Simulation summary

formula & space group & system & method & remark & result \\
\hline
ordered PtGe₀.₅Si₀.₅ & - & film, in (100) orientation,, about 8 Å thick ({110} on the underlying tetragonal axes) & PBE & - & electron work function 4.92 eV \\
rhombohedral BiNaF₄ & R-3m & (11-20) surface plane, 4.0 Å film & r2SCAN & - & average distance from each atom to its closest neighbor 2.197 Å; z_max − z_min of the slab's atomic positions 1.885 Å; min. internuclear distance 2.172 Å \\
Ruddlesden–Popper Zr₂Ba₃O₇ & - & neutral Ba vacancy (9-fold site), 24-atom cell & LDA & - & net μ_spin per cell 2 μ_B; largest atomic spin magnetic moment 0.314 μ_B \\
orthorhombic Ni₅Pt & Pmmm & (1 1 0) surface plane, 6.3 Å film & PBE & - & average distance from each atom to its closest neighbor 2.483 Å; z_max − z_min of the slab's atomic positions 4.324 Å; min. internuclear distance 2.453 Å \\
As₂S₃ & - & neutral S vacancy (site 1 of 6) in a sheet, 20-atom cell & HSE06@PBE & - & theoretical widest band gap in the vicinity of the Fermi level 2.943 eV; theoretical HOMO-LUMO energy gap ΔEHL 2.943 eV \\
AuGaGeTe3Se & P1 & - & PBE & - & average volume per atom 30.5 Å³ per atom \\
Cs3Bi2AsF18 & P-3 & - & LDA & - & mixing energy relative to CsAsF₆ and CsBiF₆ in the R-3 structure 2.328 meV atom⁻¹ \\
rhombohedral CNH₆F & R3m & isolated sheet, 1 layer & PBEsol+D3(BJ) & doubtful & IP 7.86 eV \\
tetragonal Pb₄InTe₅ & I4/mmm & (1 0 0) surface plane, 4.5 Å film & PBEsol & - & theoretical electronic band gap 0.00 eV \\
rock-salt SnSb & Fm-3m & (0 0 1) surface plane, 9.3 Å film & PBE & - & average distance from each atom to its closest neighbor 3.027 Å; z_max − z_min of the slab's atomic positions 6.135 Å; min. internuclear distance 2.987 Å \\
monoclinic ordered TiGe₀.₅Si₁.₅ & C2 & - & r2SCAN & - & formation energy -0.48 eV per atom \\
hexagonal BiAu₂In & P-6m2 & Ag-on-In substitution, 25% Ag & optB88-vdW & - & density of states within about 0.4 eV of the Fermi energy 0.383 states/eV per atom \\